RPBE//rev-vdW-DF2 run on the reaction O2* → 2 O* on Rh(111) precovered with 2.0 CH2CHCH2 per nm², 1.01 nm² cell finished: forward activation barrier from the adsorbed reactant = 0.09 eV, reverse barrier referenced to the products adsorbed separately = 2.67 eV
r2SCAN+rVV10//rev-vdW-DF2 run on the reaction Ti(NH2)Br3* → TiBr3* + NH2* on N/Ti-terminated TiN(100) (remark: the same calculation in rev-vdW-DF2 missed its lab check) finished: forward activation barrier from the adsorbed reactant = 1.74 eV
rev-vdW-DF2 run on dissociation of adsorbed N2 into 2 N adatoms on Ir(111) with NH preadsorbed at 3.9 nm⁻², A = 1.03 nm² (remark: this method missed its lab check on clean surfaces' barriers; the layer rearranges into a lower form than its reference; the barrier may be far too high, as the path may not begin at the reactant's lowest pose; counts from the reactant's rearranged layer; the top may be too high, as its layer is in a higher form than the reactant's; the search may have missed a lower arrangement of the layer) finished: forward activation barrier from the adsorbed reactant = 2.91 eV, reverse barrier referenced to the products adsorbed separately = 2.49 eV
RPBE//rev-vdW-DF2 run on the reaction AlHI* → AlH* + I* on Al-terminated γ-TiAl(110) finished: forward activation barrier from the adsorbed reactant = 0.20 eV
RPBE//rev-vdW-DF2 run on surface decomposition of SiH3CH3* to SiH2CH3* + H* on the Si termination of tetragonal-phase WSi2(112) (remark: the reactant is unbound in this method, so this means little) finished: forward activation barrier from the adsorbed reactant = 0.47 eV
optB88-vdW//rev-vdW-DF2 run on surface step Al(CH2CHCH2)(N(CH3)2)* → Al(CH2CHCH2)* + N(CH3)2* on the Al/Ni-terminated NiAl(110) surface (remark: the same calculation in rev-vdW-DF2 missed its lab check; the saddle has no imaginary mode on a rigid slab) finished: forward activation barrier from the adsorbed reactant = 1.00 eV
RPBE//rev-vdW-DF2 run on reaction Al(CH3CH(CH2)CH3)* → Al* + CH3CH(CH2)CH3* on Al/Co-terminated CoAl(110) finished: forward activation barrier from the adsorbed reactant = 1.74 eV
optB88-vdW//rev-vdW-DF2 run on formation of C* and O* from CO* on the Mo(110) facet with O preadsorbed at an areal density of 10.7 nm⁻², A = 1.12 nm² (remark: the same calculation in rev-vdW-DF2 missed its lab check on clean surfaces' barriers; the layer has a lower arrangement that the search missed; the layer rearranges into a higher form than its reference, and a lower one may exist) finished: forward activation barrier from the adsorbed reactant = 1.23 eV, reverse barrier referenced to the products adsorbed separately = 2.51 eV, coverage-induced shift of the transition-state energy from its clean-surface value, both relative to the gas phase = 0.72 eV
rev-vdW-DF2 run on dissociation of adsorbed CH2OH into adsorbed HCHO and H on Cu(111) (remark: this method missed its lab check) finished: forward activation barrier from the adsorbed reactant = 0.97 eV
optB88-vdW//rev-vdW-DF2 run on AlH(CH3)2Br* → AlH(CH3)Br* + CH3* on Al-terminated Al3Ti(110) (remark: the same calculation in rev-vdW-DF2 missed its lab check; the saddle is mainly another motion than the bond's breaking) finished: forward activation barrier from the adsorbed reactant = 0.27 eV
optB88-vdW//rev-vdW-DF2 run on reaction Ru(OH)* → Ru* + OH* on Ru/Si-terminated CsCl-type RuSi(110) (remark: the same calculation in rev-vdW-DF2 missed its lab check; the surface itself rearranges) finished: forward activation barrier from the adsorbed reactant = 0.66 eV
rev-vdW-DF2 run on dissociation of adsorbed CH3C(CH2)CH3 into adsorbed CH3C(CH)CH3 and H on Ru(10-11) (remark: this method missed its lab check) finished: forward activation barrier from the adsorbed reactant = 0.32 eV, transition-state energy referenced to the vapour-phase reactant = -1.27 eV
r2SCAN+rVV10//rev-vdW-DF2 run on CH3NH2* dissociation to CH3NH* + H* on Si-terminated RhSi(011), a MnP-type structure indexed with b < a < c (remark: the same calculation in rev-vdW-DF2 missed its lab check) finished: forward activation barrier from the adsorbed reactant = 0.89 eV, transition-state energy referenced to the vapour-phase reactant = -0.73 eV
optB88-vdW//rev-vdW-DF2 run on splitting of CH3C(CH3)NCCH2* into CH3C(CH3)NC* + CH2* on the mixed nickel/silicon-terminated NiSi(111) surface (remark: the same calculation in rev-vdW-DF2 missed its lab check) finished: forward activation barrier from the adsorbed reactant = 0.77 eV
optB88-vdW//rev-vdW-DF2 run on the reaction MoO(OH)N* → MoO2N* + H* on Mo/N-terminated β-Mo2N(001) (remark: the same calculation in rev-vdW-DF2 missed its lab check) finished: forward activation barrier from the adsorbed reactant = 1.20 eV
RPBE//rev-vdW-DF2 run on dissociation of adsorbed CH3CH into adsorbed CH2CH and H on Co(0001) finished: forward activation barrier from the adsorbed reactant = 0.60 eV
RPBE//rev-vdW-DF2 run on loss of the N(CH3)2 ligand from Mo(N(CH3)2)* to give Mo* + N(CH3)2* on the Si termination of Mo5Si3(110) finished: forward activation barrier from the adsorbed reactant = 1.55 eV
r2SCAN+rVV10//rev-vdW-DF2 run on decomposition of adsorbed SiH3OC(CH3)(CHC(CH3)(O)) to adsorbed acetylacetonate and adsorbed SiH3 on the silicon-terminated (111) surface of NiSi2, acac: acetylacetonate (remark: the same calculation in rev-vdW-DF2 missed its lab check; a lower, chelated state may have been missed) finished: forward activation barrier from the adsorbed reactant = 1.00 eV
r2SCAN+rVV10//rev-vdW-DF2 run on the reaction Si(CH3)(OC(CH3)(CHC(CH3)(O)))* → SiOC(CH3)(CHC(CH3)(O))* + CH3* on Ni(111) (remark: the same calculation in rev-vdW-DF2 missed its lab check) finished: forward activation barrier from the adsorbed reactant = 1.59 eV
rev-vdW-DF2 run on CHCHCH* → C2H2* + CH* on Si-terminated tetragonal MoSi2(112) (remark: this method missed its lab check; the surface itself rearranges) finished: forward activation barrier from the adsorbed reactant = 1.11 eV
RPBE//rev-vdW-DF2 run on decomposition of chemisorbed or physisorbed CH3OH to surface-bound CH2OH and H on Al/Rh-terminated RhAl(110) finished: forward activation barrier from the adsorbed reactant = 1.10 eV, transition-state energy referenced to the vapour-phase reactant = 0.93 eV
rev-vdW-DF2 run on the reaction W(C2H5)F2* → WF2* + C2H5* on W(110) (remark: this method missed its lab check) finished: forward activation barrier from the adsorbed reactant = 0.54 eV
r2SCAN+rVV10//rev-vdW-DF2 run on reaction CH* → C* + H* on Si-terminated C49-TiSi2(021) (axes a < c < b) (remark: the same calculation in rev-vdW-DF2 missed its lab check) finished: forward activation barrier from the adsorbed reactant = 1.67 eV
RPBE//rev-vdW-DF2 run on cleavage of hydrogen from surface-bound SiH3Cl, with SiH2Cl and H both staying adsorbed, on CoSi2(111) terminated by silicon (remark: DFT didn't follow the whole path; the reactant is unbound in this method, so this means little) finished: forward activation barrier from the adsorbed reactant = 0.40 eV